Computed values

Task: estimate the r2SCAN (VASP, relaxed) result for the Si hop via Si(0)–Si(I)–O at the +3.2%-strained (110) Si/SiO2 boundary (model C, entry no. 47: r(Si–Si) = 2.35 Å, θ(Si–O–Si) = 141°).
Answer: formation energy E_f relative to the atom in bulk crystalline Si 4.08 eV and site energy difference (final site minus initial site) -1.65 eV